Simulation summary

Within DFT-PBEsol, Ag1 Co2 In4 Ti4 (space group P2/m, monoclinic) (under biaxial strain of +2.4% in the (001) plane, other dimensions fixed) is found to have an energy relative to the unstrained cell of 13.52 meV/atom and a mean in-plane stress, positive in tension of 5.074 GPa.

chalcopyrite zinc germanium diarsenide (space group I-42d, tetragonal) (+0.8% uniaxial strain parallel to [100]) was studied in DFT-r2SCAN, where its energy relative to the unstrained cell equals 0.368 meV/atom and its uniaxial stress, positive in tension equals 0.658 GPa.

Sr<sub>2</sub>Ta<sub>2</sub>O<sub>7</sub> (strontium pyrotantalate) (space group Cmc2<sub>1</sub>, orthorhombic) (-0.75% uniaxial strain parallel to [010]) was studied in DFT-PBEsol, where its energy relative to the unstrained cell equals 0.448 meV/atom and its uniaxial stress, positive in tension equals -1.074 GPa.

Within MACE-MPA-0 (machine-learned potential), Fe17 La2 (space group R-3m, rhombohedral) ((0001) plane strained biaxially by -2%) is found to have an energy relative to the unstrained cell of 7.026 meV/atom and a mean in-plane stress, positive in tension of -3.967 GPa.

Within PET-OMat-S (machine-learned potential), Ge1 O5 Sc2 (space group C2/c, monoclinic) (-2% uniaxial strain parallel to [010]) is found to have an energy relative to the unstrained cell of 2.821 meV/atom and a uniaxial stress, positive in tension of -3.451 GPa.

Within DFT-r2SCAN, AgInSe<sub>2</sub> (AISe) (space group P4<sub>2</sub>/m, tetragonal) (+1% uniaxial strain parallel to [100]) is found to have an energy relative to the unstrained cell of 0.073 meV/atom and a uniaxial stress, positive in tension of 0.093 GPa.

C<sub>4</sub>H<sub>10</sub>N<sub>4</sub>O<sub>2</sub> (space group P2<sub>1</sub>/c, monoclinic) (+5.4% shear, axes [010] and [001]) was studied in PET-MAD-S 1.6+D3(BJ) (machine-learned potential), where its energy relative to the unstrained cell equals 0.594 meV/atom and its shear stress equals 0.465 GPa.

Mg2 Pt3 Sc2 (space group R-3m, rhombohedral) (under biaxial strain of +3% in the (0001) plane, other dimensions fixed) was studied in PET-OMAD-S (machine-learned potential), where its energy relative to the unstrained cell equals 24.19 meV/atom and its mean in-plane stress, positive in tension equals 6.593 GPa.

Within PET-OMat-S (machine-learned potential), Ni3Co (space group P63/mmc) (+2.4% biaxial strain in the (0001) plane) is found to have an energy relative to the unstrained cell of 14.19 meV/atom and a mean in-plane stress, positive in tension of 8.259 GPa.

Within PET-OMat-S (machine-learned potential), Au1 Ni1 Sn8 (space group C222, orthorhombic) ((001) plane strained biaxially by -3%) is found to have an energy relative to the unstrained cell of 13.69 meV/atom and a mean in-plane stress, positive in tension of -3.072 GPa.

C1 Si6 Sn3 (space group Imm2, orthorhombic) ((001) plane strained biaxially by +0.5%) was studied in DFT-PBEsol, where its energy relative to the unstrained cell equals 0.424 meV/atom and its mean in-plane stress, positive in tension equals 0.662 GPa.

Within r2SCAN+D3(BJ), S3 Se2 Sn3 Te1 (space group P3m1, trigonal) ((0001) plane strained biaxially by +1.6%) is found to have an energy relative to the unstrained cell of 5.062 meV/atom and a mean in-plane stress, positive in tension of 1.857 GPa.

Within PET-OMat-S (machine-learned potential), Al1 Pd6 Ta1 (space group P4/mmm, tetragonal) (+1% uniaxial strain parallel to [001]) is found to have an energy relative to the unstrained cell of 0.648 meV/atom and a uniaxial stress, positive in tension of 1.428 GPa.

Within PET-OMat-S (machine-learned potential), Ga1 Mn2 Ta1 (space group P4/mmm, tetragonal) ((001) plane strained biaxially by +2.4%) is found to have an energy relative to the unstrained cell of 11.47 meV/atom and a mean in-plane stress, positive in tension of 5.144 GPa.

Sc3As2Se (space group P-3m1) (+0.5% uniaxial strain along [11-20]) was studied in PET-OMat-S (machine-learned potential), where its energy relative to the unstrained cell equals 0.169 meV/atom and its uniaxial stress, positive in tension equals 0.540 GPa.

Within DFT-r2SCAN, Ca4Sb2S (space group I-42d) (+1% biaxial strain in the (001) plane, other dimensions held) is found to have an energy relative to the unstrained cell of 1.758 meV/atom and a mean in-plane stress, positive in tension of 1.039 GPa.